Computed values

## CaMn2O4 (Fddd)
r²SCAN+U results
ΔE$_f$: -2.42 eV atom⁻¹

## hexagonal Hf$_6$Nb$_2$Ni$_2$Al$_9$ (#187)
r²SCAN results
maximum on-site magnetic moment: 0.30 μ_B
magnetic polarization J: 0.08 T
Fermi-level spin polarization magnitude: 15 %
magnetic energy difference ΔE = E$_{other}$ − E$_{FM}$ (lowest-energy other order): 0.0 meV per magnetic atom

## TiVF6 (R-3)
r²SCAN+U fit to orders results
magnon bandwidth from energy mapping: 22 meV
Curie–Weiss temperature Θ$_{CW}$ from exchange parameters fitted to magnetic orderings: 89 K
spin-wave stiffness constant from a fit to the energies of magnetic configurations: 104 meV Å²

## FeO (I-4m2), double counting: following, kelvin: 600
PBEsol+DMFT at 600 K, paramagnetic results
DMFT band gap in the paramagnetic phase: 1.2 eV
largest long-lived local moment along one axis in paramagnetic DMFT: 3.8 μ_B
maximum DMFT instantaneous local moment √⟨m_z²⟩: 3.85 μ_B

## monoclinic Fe$_6$O$_5$Cl$_8$ (#12)
r²SCAN+U results
calculated bandgap: 1.74 eV

## Na2CuAlP2 (Ibam)
a fit to the RPA's screening (on r²SCAN's bands) results
range-separation parameter μ: 1.20 Å⁻¹

## cubic TlCoCl$_3$ (#221)
r²SCAN+U+rVV10 results
mass per unit volume: 5.34 g/cm^3
decomposition energy (negative if stable): 24 meV/atom

## cubic Lu$_3$Cu$_3$Sb$_4$ (#220)
r²SCAN+rVV10 results
calculated bandgap: 0.52 eV

## monoclinic Cs$_2$P$_4$O$_{11}$ (#5)
r²SCAN results
mass per unit volume: 3.06 g/cm^3
decomposition energy (negative if stable): -15 meV/atom
cohesive energy of the solid: 5.04 eV atom⁻¹

## Fr5Pb2F9 (I4/mmm)
HSE06 results
calculated bandgap: 4.03 eV

## hexagonal Pt$_6$Al$_2$Si (#189)
r²SCAN results
ΔE$_f$: -0.75 eV atom⁻¹

## orthorhombic KCrVF$_6$ (#47)
r²SCAN+U results
maximum on-site magnetic moment: 2.63 μ_B
magnetic polarization J: 0.05 T
Fermi-level spin polarization magnitude: 52 %
magnetic energy difference ΔE = E$_{other}$ − E$_{FM}$ (lowest-energy other order): -27 meV per magnetic atom

## CrS (P4/nmm)
r²SCAN results
maximum on-site magnetic moment: 3.20 μ_B
magnetic polarization J: 0.00 T
magnetic energy difference ΔE = E$_{other}$ − E$_{FM}$ (lowest-energy other order): -204.2 meV per magnetic atom
lab value: CrS (monoclinic, C2/c): ordered moment = 3.4 μB (for Cr, neutron diffraction)

## monoclinic (C$_4$H$_8$O$_2$)(Br$_2$) (#12)
r²SCAN+D4 results
volume: 10.9 Å^3/atom

## tetragonal Mn$_2$RuPt$_3$Zn$_2$ (#123)
r²SCAN results
volume: 14.3 Å^3/atom

## tetragonal ZrCoGeH (#129)
r²SCAN results
mass per unit volume: 7.74 g/cm^3
decomposition energy (negative if stable): -20 meV/atom
cohesive energy of the solid: 4.71 eV atom⁻¹
total DOS at the Fermi energy: 0.38 per eV per atom

## KPt2Te3 (R-3m)
r²SCAN results
volume: 30.4 Å^3/atom

## rhombohedral MnFe$_4$CoSi$_2$ (#160)
r²SCAN results
ΔE$_f$: -0.24 eV atom⁻¹

## triclinic NaMoF$_4$ (#2)
r²SCAN results
magnetic moment: 0.00 μB/atom

## hexagonal LiAu$_3$Bi$_3$ (#176)
r²SCAN results
mass per unit volume: 11.88 g/cm^3
decomposition energy (negative if stable): 105 meV/atom
cohesive energy of the solid: 2.77 eV atom⁻¹
total DOS at the Fermi energy: 0.26 per eV per atom

## rhombohedral Cs$_3$GdS$_6$ (#155)
PBE results
mass per unit volume: 3.04 g/cm^3
decomposition energy (negative if stable): 84 meV/atom
cohesive energy of the solid: 3.51 eV atom⁻¹

## tetragonal FeCoAl$_2$ (#139)
r²SCAN results
volume: 11.9 Å^3/atom

## orthorhombic W$_2$RuB$_2$ (#71)
r²SCAN results
volume: 11.1 Å^3/atom

## Mo2NH (Imma)
r²SCAN results
volume: 9.4 Å^3/atom

## hexagonal RbTe (#189)
HSE06 results
calculated bandgap: 1.24 eV

## monoclinic Li$_2$WO$_4$·H$_2$O (#4)
an optimally tuned hybrid with spin-orbit coupling results
calculated bandgap: 8.52 eV

## rhombohedral Mg$_5$PbBi$_2$ (#166)
r²SCAN results
ΔE$_f$: -0.26 eV atom⁻¹

## V2IrN (P63/mmc)
r²SCAN results
magnetic moment: 0.00 μB/atom

## cubic TiRhBi (#216)
r²SCAN results
K$_0$: 138 GPa

## Zr5N4Se4 (P2/m)
r²SCAN results
ΔE$_f$: -1.76 eV atom⁻¹

## CsHg4Cl5 (I4mm)
r²SCAN+rVV10 results
ΔE$_f$: -0.98 eV atom⁻¹

## tetragonal NaCaN (#131)
r²SCAN results
volume: 18.5 Å^3/atom